Simulation summary

Q: What does r2SCAN meta-GGA give for In2Ag4Au3 (100) in No. 12 (8.8 Å film) (remark: doubtful)?
A: The density of states within about 0.2 eV of the Fermi level is 0.339 states/eV per atom.

Task: estimate the r2SCAN+SOC result for Rh4Sc5La (101) in No. 123 (12.6 Å film) (remark: doubtful).
Answer: density of states within about 0.2 eV of the Fermi level 0.623 states/eV per atom

Q: What does MS-PBEl give for a nanosheet of Ni3IrSe8 in No. 164 (3 layers)?
A: The density of states within about 0.2 eV of the Fermi level is 0.306 states/eV per atom.

Q: What does HSE06 hybrid DFT give for CoMn8 in No. 139 (remark: not the ground state; doubtful)?
A: The density of states within about 0.2 eV of the Fermi level is 0.748 states/eV per atom.

Q: What does DFT (PBEsol) give for the (110) surface of Fe5Ga in C2/m (10.4 Å film)?
A: The density of states within about 0.2 eV of the Fermi level is 0.930 states/eV per atom, the spin polarisation near the Fermi level is -27.10 % and the largest spin moment on one atom is 2.629 μB.

Task: estimate the r2SCAN meta-GGA result for InAgAuCa in No. 216.
Answer: density of states within about 0.2 eV of the Fermi level 0.379 states/eV per atom and mean Fermi velocity 9.138 10⁵ m/s

Q: What does HSE06 hybrid DFT give for the (100) surface of Y5NiSe4 in I4/m (8.9 Å film) (remark: doubtful: the average over energy may be far from the value at the Fermi level itself, and can even change the other way)?
A: The density of states within about 0.2 eV of the Fermi level is 0.565 states/eV per atom.

Q: What does DFT (PBEsol) give for the (110) surface of Ti2PdCu2 in P4/nmm (9.0 Å film)?
A: The density of states within about 0.2 eV of the Fermi level is 0.691 states/eV per atom.

Task: estimate the DFT (PBEsol) result for InCuAgAu2 (11-20) in No. 160 (7.4 Å film) (remark: doubtful).
Answer: density of states within about 0.2 eV of the Fermi level 0.343 states/eV per atom

Task: estimate the DFT (PBEsol) result for Rh2SrAs2 (001) in No. 14 (8.4 Å film).
Answer: density of states within about 0.2 eV of the Fermi level 0.350 states/eV per atom

Task: estimate the DFT (PBEsol) result for SnSi3C2Ge2 in No. 42.
Answer: density of states within about 0.2 eV of the Fermi level 0.259 states/eV per atom

Q: What does r2SCAN meta-GGA give for Ag2Zr in No. 139?
A: The density of states within about 0.2 eV of the Fermi level is 0.526 states/eV per atom and the mean Fermi velocity is 2.475 10⁵ m/s.

Q: What does HSE06 hybrid DFT give for Nb2TaC2 (11-20) in No. 166 (6.3 Å film)?
A: The density of states within about 0.2 eV of the Fermi level is 0.501 states/eV per atom.

Q: What does r2SCAN+SOC give for In5NP2Sb2 in No. 160?
A: The density of states within about 0.2 eV of the Fermi level is 0.090 states/eV per atom.

Q: What does HSE06 hybrid DFT give for Ga5Co6Hf (010) in No. 65 (18.3 Å film)?
A: The density of states within about 0.2 eV of the Fermi level is 0.236 states/eV per atom, the spin polarisation near the Fermi level is -15.32 % and the largest spin moment on one atom is 1.831 μB.

Q: What does HISS give for the (110) surface of Ag7Cu3 in P4/mmm (8.1 Å film)?
A: The density of states within about 0.2 eV of the Fermi level is 0.253 states/eV per atom.